Simulation summary

Fe5CoPtNi in P4/mmm, No. 123 | PBEsol | heat of formation: -0.02 eV per atom
Cs2CdSeSO6 in R-3m, No. 166, R-3m order with 0% unlike pairs | MACE-MPA-0+D3(BJ) (machine-learned potential) | heat of formation: -1.61 eV per atom
RbGd2Au3Te5 in Cmcm, No. 63 | PBE+U | heat of formation: -1.06 eV per atom
RhCo3 in Cmmm | RPBE | heat of formation: 0.05 eV per atom